Q: What does r2SCAN+rVV10 give for the (010) surface of VO2F in P212121?
A: The surface formation energy is 0.19 J/m2.

Task: estimate the DFT (r2SCAN) result for the (111) Sr₂Ga₃Ge surface in Fmmm.
Answer: surface formation energy 0.80 J/m2

Q: What does DFT (PBEsol) give for the (001) ReAg₆Al₂ surface in I4/mmm?
A: The surface formation energy is 1.06 J/m2.

Q: What does DFT (r2SCAN) give for the (111) surface of Fe3Ge in Fm-3m?
A: The surface formation energy is 1.91 J/m2.

Task: estimate the DFT (r2SCAN) result for the (011̄1) NiCuSn₂ surface in P3̄m1 (nonmagnetic calculation).
Answer: surface formation energy 1.14 J/m2

Task: estimate the DFT (r2SCAN) result for the (110) Lu₂Sn₂O₇ surface in Fd3̄m.
Answer: surface formation energy 2.02 J/m2

Q: What does DFT (r2SCAN) give for the (012) NaBa₃Cu₂Se₃F₃ surface in Pmmn?
A: The surface formation energy is 0.39 J/m2.

Q: What does DFT (r2SCAN) give for the (11-20) surface of Sr3MoO6 in R-3 (remark: may be polar)?
A: The surface formation energy is 1.39 J/m2.